- Si vacancy near the interface of SiO2 on Si(001) under 1.5% biaxial tension, site with 4 bonded Si neighbours, 7.6 Å into Si from interface 1: HSE06 (remark: one site in one model; shallow levels aren't counted) thermodynamically stable charge state with the Fermi level at the Si valence band maximum 1 e, stable charge state at the Si CBM -1 e